Q: What does PBE0-D3(BJ)//ωB97X-D3(BJ) give for dissociative electron capture by gaseous CoH2Cl to give CoHCl⁻ and atomic hydrogen (remark: not checked against measurements; a ground state's spin is unsure; a species has a lower, rearranged form)?
A: The 0 K thermochemical threshold energy is -1.50 eV.

Task: estimate the r²SCAN on r²SCAN+rVV10 geometries result for one N2 molecule in FSG dielectric (SiOF) with [F] = 7 at.% (Si36F8O68) (most stable site in a single supercell, center 3.11 Å from the nearest unperturbed host atom, shortest guest–host distance d(N–F) = 3.07 Å) (remark: not checked against measurements; the glass is a bond-switching model).
Answer: E(host + dissolved gas) − E(host) − E(free gas) -0.08 eV

Q: What does HSE06 on r²SCAN geometries give for an O atom (bonded to 1 In, 1 Ga and 2 Zn; to 1 In, 1 Ga and 1 Zn without the defect; 3.87 Å from the defect) at an O vacancy holding two H (charge +2; as one H on metal and a hydroxyl; the missing O was bonded to 2 In, 1 Ga and 1 Zn; nearest metals Ga at 1.9 Å, Zn at 2.1 Å, In at 2.3 Å, In at 2.5 Å and Zn at 3.3 Å) in amorphous phase of InGaZnO4 (3 K/ps quench) (remark: such values missed their lab check; a learned potential made the glass; the sign means little, as η is near 1)?
A: The C_Q(¹⁷O) is 4.33 MHz.

Q: What does RPBE//r²SCAN+rVV10 give for the etch step *IrF3 + *F → IrF4(g) (the Ir is an adatom, and takes F from the terrace) on Ir(111) whose terrace holds 3.9 F atoms per nm² (surface unit cell of 1.02 nm²) (remark: not checked against measurements; a higher saddle may lie on the way; a structure isn't fully relaxed)?
A: The reaction barrier is 0.85 eV and the reverse barrier from the adsorbed products is 0.22 eV.

Q: What does LAK on r²SCAN geometries give for a Ga atom (bonded to 6 O; 3.95 Å from the defect) at an O vacancy holding two H (charge 0; as two H on metals; the missing O was bonded to 1 In, 1 Ga and 2 Zn; nearest metals In at 1.9 Å, Ga at 2.0 Å, Zn at 2.1 Å, Zn at 2.2 Å and Zn at 3.6 Å) in In-Ga-Zn oxide (amorphous, 2:1:1 metal atomic ratio) (remark: such values missed their lab check; a learned potential made the glass)?
A: The ⁷¹Ga quadrupole coupling constant (C_Q) is -15.6 MHz.

Q: What does ωB97M-V//ωB97X-D3(BJ) give for AlH2⁻ formation from gaseous AlH2(OH2) by electron-induced dipolar dissociation with loss of H2O⁺ (remark: not checked against measurements)?
A: The 0 K thermochemical threshold energy is 11.96 eV.

Task: estimate the r²SCAN on r²SCAN+rVV10 geometries result for the reaction Si-H + NH3 → Si-NH2 + H2 of one molecule with one Si-H bond in SiN:H (amorphous, H content 20 at.%, model Si44N62H26) (at one typical bond of length 1.48 Å, where the Si under attack is bound to H at 1.48 Å and three N at 1.73, 1.74 and 1.81 Å, and the departing H to 1 Si) (remark: barely checked against measurements; the glass is a bond-switching model; probably about 0.2 eV too low, to judge by coupled cluster on molecules; includes a lasting rearrangement of the glass).
Answer: E(TS) − E(free molecule) − E(empty glass) 2.08 eV

Task: estimate the r²SCAN-D4//ωB97X-D3(BJ) result for the gas-phase electron-impact dissociative ionization Rh(PH3) + e⁻ → Rh⁺ + PH3 + 2e⁻ (remark: not checked against measurements; an atom's spin-orbit lowering may be too small).
Answer: 0 K thermochemical threshold energy 9.60 eV

Q: What does PBEsol on r²SCAN+rVV10 geometries give for an antipolar Pbca ZrO2 (201) slab in vacuum (3 cation layers) (indices based on a 10.1 × 5.3 × 5.1 Å unit cell, bare surfaces) (remark: not checked against measurements; the film left that phase as it relaxed, and what it became depends on the search)?
A: The slab energy in excess of the bulk crystal divided by the total area of both surfaces is 1.301 J/m^2, the excess energy over the monoclinic bulk crystal (space group P21/c) is 1060.5 meV per cation and the absolute vacuum-level difference between the two surfaces is 0.00 eV.

Q: What does r²SCAN+rVV10 give for the etch step CH3F(g) → CH3 (on 3 Mo) + F (on 3 Mo) (CH3F breaking its C-F bond) on bare Mo(110) surface (surface unit cell of 1.12 nm²)?
A: The atomic charge of the reacting C atom at the transition state from Bader analysis is -0.09 e and the atomic charge of the reacting F atom at the transition state from Bader analysis is -0.64 e.

Task: estimate the ωB97X-D3(BJ) result for gaseous AlMe(nPr)⁺ (singlet, cation of: methyl(propyl)aluminium).
Answer: Al Hirshfeld charge 0.79 e, Hirshfeld partial charge on the methyl (Me) ligand -0.03 e and Hirshfeld charge on the propyl ligand 0.23 e

Q: What does r²SCAN + a Boltzmann size-effect model give for Mg2Rh [I4/mmm] (averaged over orientations, single crystal with fully diffuse surfaces) (remark: not checked against measurements; its bulk resistivity comes from a calculation that missed its lab check)?
A: The ρ_film (5 nm, 295 K) is 18.0 micro-ohm cm, the ρ_film (10 nm, 295 K) is 12.4 micro-ohm cm, the ρ_film (20 nm, 295 K) is 9.36 micro-ohm cm and the ρ_film (50 nm, 295 K) is 7.36 micro-ohm cm.

Task: estimate the r²SCAN+rVV10//rev-vdW-DF2 result for the reaction AlH2(acac)* → AlH2* + acac* on Al-terminated RuAl(100) (acac: acetylacetonate) (remark: the same calculation in rev-vdW-DF2 missed its lab check; an earlier saddle may be higher).
Answer: activation energy from the adsorbed reactant 1.77 eV and transition-state energy relative to the gas-phase reactant -1.29 eV

Q: What does r²SCAN-D4/SMD//B3LYP-D4 with no outer waters give for the aqueous half-reaction [PtCl2(OH)3(H2O)]⁻ + 2 H⁺ + 2 e⁻ ⇌ [PtCl2(OH)(H2O)]⁻ + 2 H2O (remark: the same calculation in ωB97M-V/SMD missed its lab check; the method's mean absolute error on like measurements is 0.26 V)?
A: The standard reduction potential vs. SHE is 0.86 V.

Task: estimate the DLPNO-CCSD(T)/CBS//B3LYP-D4 plus ωB97M-V/SMD solvation with no outer waters result for the formation of [SnCl5(H2O)]⁻ from [SnCl4(H2O)2] and Cl⁻ in water with release of H2O (remark: the same calculation in ωB97M-V/SMD missed its lab check; the method's mean absolute error on like measurements is 9.5 log units).
Answer: log10 K_assoc at T = 25 °C 11.3

Q: What does ωB97M-V/C-PCM//B3LYP-D4 give for HCl-induced splitting of Ge(OH)2F-OGe(OH)3 (GeO2 model cluster) at its Ge–O bond under aqueous conditions (3 additional explicit water molecules, 1 M preassociated etchant, associative pathway) (remark: this method missed its lab check)?
A: The overall free-energy barrier ΔG‡ (25 °C, largest climb from the reactants or any earlier minimum) is 23.4 kJ mol⁻¹ and the log10 k (Eyring, per bond, k in s⁻¹, 25 °C, 1 M preassociated etchant) is 8.7.

Q: What does rev-vdW-DF2//r²SCAN+rVV10 give for hexafluoroacetylacetone (enol) adsorbed on Si(100)-(2×1), with one H on each dimer atom (molecularly adsorbed at 0.85 per nm²) (remark: not checked against measurements; at best metastable, as a reacted form is lower in r2SCAN+rVV10)?
A: The adsorption energy E_ads (negative = exothermic) is -0.34 eV.

Task: estimate the r²SCAN+rVV10 with HSE06 band edges result for a K-on-In substitution in cubic indium(III) arsenide [F-43m, no. 216] (remark: a further charge may be stable; this method missed its lab check).
Answer: only stable charge state 0.00 e

Task: estimate the optB88-vdW//rev-vdW-DF2 result for the reaction cyclo[CH(O)CH2CHCHCHCH2CH2CH]* → cyclo[CH(O)CH2CHCHCHCHCH2CH]* + H* on Cu(111) (remark: not checked against measurements).
Answer: ΔEr (each adsorbed species calculated separately) 0.16 eV

Q: What does r2SCAN give for a C-on-N substitution paired with interstitial H in β-silicon nitride (charge 0, Cs symmetry, local vibrational mode: the highest of 2, mainly a stretch of C-H)?
A: The harmonic frequency is 2929 cm^-1, the harmonic vibrational frequency of the deuterated defect (H → D) is 2145 cm^-1 and the harmonic frequency with ¹³C substituted for ¹²C at the defect C atom is 2922 cm^-1.

Task: estimate the rev-vdW-DF2 result for CH3NCH2(a) → CH2NCH2(a) + H(a) on HfN(100)-Hf/N (remark: not checked against measurements; the program warned about an electronic state).
Answer: ΔEr (each adsorbed species calculated separately) 0.33 eV

Task: estimate the CCSD(T)//ωB97X-D3(BJ) result for F-atom loss on electron ionization of gaseous SnF2I (products: SnFI⁺ + F + 2 e⁻) (remark: not checked against measurements).
Answer: 0 K thermochemical threshold energy 12.15 eV

Q: What does transition-state theory on r²SCAN+rVV10 (no better than guessing on published processes) give for the initial uptake of bis(cyclopentadienyl)dihydridomolybdenum with no inhibitor on non-crystalline MoO3 bearing 4.1 surface OH per nm² as a stand-in for the native oxide of Mo metal in comparison with non-crystalline SiO2 bearing 4.1 surface OH per nm² (precursor pressure at the surface 10 Pa) (remark: this method missed its lab check on sticking probabilities; first steps on ideal surfaces, not a film's selectivity; one patch of a glass that a learned potential made; the limits are for a further step that takes 1 s or no time; the slab has a lower form; this approach missed its lab check on selectivity; uptake on SiO2 may be too high; uptake on oxidised Mo is rough)?
A: The lower bound of log10 of the oxidized-Mo-to-SiO2 uptake-rate ratio at 150 °C is 0.0, the lower bound of log10 of the oxidized-Mo-to-SiO2 uptake-rate ratio at 250 °C is -6.0, the lower bound of log10 of the oxidized-Mo-to-SiO2 uptake-rate ratio at 350 °C is -5.4, the upper limit of lg(R_Mo,ox/R_SiO2) at T = 150 °C is 7.5, the upper limit of lg(R_Mo,ox/R_SiO2) at T = 250 °C is 6.9 and the upper limit of lg(R_Mo,ox/R_SiO2) at T = 350 °C is 6.5.

Q: What does ωB97M(2)//PBE0-D3(BJ) give for the gas-phase reaction [Ga(SiH3)3]2 → 2 Ga(SiH3)3 (remark: not checked against measurements)?
A: The dissociation enthalpy at 298 K is 91.8 kJ mol⁻¹.

Q: What does r²SCAN-D4/SMD//B3LYP-D4 give for neutral Si–Ge bond hydrolysis in SiH2(OH)–Ge(GeH3)3 (SiGe cluster model) in water (in neat water with 3 additional explicit waters, direct route without adduct formation) (remark: this method missed its lab check)?
A: The ΔGRC relative to isolated reactants (T = 25 °C) is 14.1 kJ mol⁻¹, the first-step Gibbs energy barrier relative to the infinitely separated reactants (Si–O bond making, Si–Ge bond breaking and H transfer, 25 °C) is 59.0 kJ mol⁻¹, the ΔG of the intermediate vs. separated reactants (bond broken, new group bound to the center, 25 °C) is 36.1 kJ mol⁻¹, the ΔG of TS2 vs. separated reactants (H transfer, 25 °C) is 34.4 kJ mol⁻¹ and the Gibbs energy ΔG of the post-reactive complex relative to the reactants at infinite separation (25 °C) is -58.5 kJ mol⁻¹.

Q: What does r²SCAN+rVV10//rev-vdW-DF2 give for the H2O/TiSi2(021) adsorption system (C49 phase, Si outermost layer, axes ordered a < c < b) (remark: the same calculation in rev-vdW-DF2 missed its lab check on binding energies)?
A: The Gibbs adsorption energy within the harmonic approximation at 200 °C and 10 Pa is 0.63 eV, the Gibbs adsorption energy within the harmonic approximation at 300 °C and 10 Pa is 0.84 eV and the Gibbs adsorption energy within the harmonic approximation at 400 °C and 10 Pa is 1.05 eV.

Q: What does r²SCAN+rVV10 give for layered hexagonal Al0.67Sc0.33N alloyed with La (16.7% of the cation sublattice), flat layers imposed (epitaxial constraint: wurtzite-phase (0001), biaxial strain 0%, single quasirandom configuration, Al24Sc16La8N48)?
A: The volume per cation is 24.54 Å3, the c/a ratio is 1.421 and the σin-plane, mean (+ tensile, − compressive) is -12.9 GPa.

Task: estimate the r²SCAN molecular dynamics result for one impact of a neutral 6.8 eV Xe atom on bare Pt(111) (incident at 30° from the normal, on a line that passes 1.76 Å from Pt at the top and 1.02 Å from Pt at the top, slab at 0 K, depths below the host's highest atom, negative above it) (remark: one trajectory, not a mean).
Answer: rise in potential energy 113.7 fs into the simulation 2.53 eV, rise in potential energy 149.7 fs into the simulation 2.40 eV, rise in potential energy 215.7 fs into the simulation 2.40 eV, rise in potential energy 245.7 fs into the simulation 2.55 eV, rise in potential energy 275.7 fs into the simulation 2.35 eV and rise in potential energy 335.7 fs into the simulation 1.37 eV

Q: What does RPBE at r²SCAN's lattice give for interstitial H paired with an O interstitial in hafnia [Pca21, no. 29] (charge +1, at a 3-fold site of O, C1 symmetry, local vibrational mode: the highest of 4, mainly a stretch of O-H) (remark: the structure may be metastable in r2SCAN)?
A: The harmonic frequency is 3513 cm^-1.

Task: estimate the transition-state theory on r²SCAN+rVV10 result for the reaction RuCpEt(CO)2 → Ru(C5H5)Et(CO)* + CO* (RuCpEt(CO)2 = dicarbonyl(cyclopentadienyl)(ethyl)ruthenium) at a full inhibitor layer of bis(dimethylamino)dimethylsilane (bound by SiMe2(NMe2)2 → SiC6H17N2* + ½ H2; 1.9 per nm²) on bare Ru(0001) (1.57 nm² cell, gas at 10 Pa) (remark: not checked against measurements; an unconfirmed saddle; the inhibitors move aside, over an unknown barrier; with estimated vibrations).
Answer: log₁₀ of the Arrhenius prefactor for the surface reaction starting from the adsorbed state, in s⁻¹, at 250 °C 11.1 and log10 of the first-order rate constant for reaction of the adsorbed species, in s⁻¹, at 250 °C 0.6

Task: estimate the HSE06 on r²SCAN+rVV10 geometries result for B1-phase AlN with In occupying 8.33% of cation sites (cell and ions relaxed to zero stress, single Al44In4N48 SQS cell) (remark: this method missed its lab check).
Answer: computed VBM–CBM gap (counting any defect levels) 5.46 eV

Q: What does scalar-relativistic LDA give for a pair of neutral Mg and Ca atoms in vacuum (lowest-lying state found, measured from the free-atom dissociation limit) (remark: not checked against measurements)?
A: The V(r = 2.6 Å) is 0.853 eV, the V(r = 2.8 Å) is 0.333 eV, the V(r = 3 Å) is 0.023 eV, the V(r = 3.25 Å) is -0.176 eV and the V(r = 3.5 Å) is -0.252 eV.